Calculated properties

crystal; space group; case; functional; calculated smallest direct gap [eV]
Rb3AuSn4; Pmmn; (100) surface, 7.1 Å film; HISS; 1.468
Na3BrI2; Immm; (001) surface, 13.3 Å film; HSEsol; 4.060